Simulation summary

orthorhombic (Pca2_1) Hf$_{0.5}$Zr$_{0.5}$O$_{2}$(001) ferroelectric capacitor with O-terminated IrO$_{2}$(100) electrodes at zero bias, 8 cation planes thick, ordered alloy, rutile IrO2 strained to fit the film, abrupt single-domain model, polarization counted from cubic fluorite, with 1/2 N added for each outermost cation at its top interface, polarized away from the top interface, at the interface that the polarization points toward
functional: r²SCAN+rVV10
remark: not checked against measurements; an electrode reconstructed; the film reconstructed here
areal density of contacts from the film's Zr to the electrode's O: 6.3 per nm²
shortest length of contacts from the film's Zr to the electrode's O: 2.04 Å
mean length of contacts from the film's Zr to the electrode's O: 2.22 Å
areal density of contacts from the film's Hf to the electrode's Ir: 6.3 per nm²
shortest length of contacts from the film's Hf to the electrode's Ir: 2.68 Å
mean length of contacts from the film's Hf to the electrode's Ir: 3.23 Å